## NbW (Cmme), (010) surface, 6.9 Å film
PBEsol results
work function: 4.45 eV

## PbZn (Pm-3m)
r2SCAN results
remark: doubtful
density of states within about 0.4 eV of the Fermi level: 0.433 states/eV per atom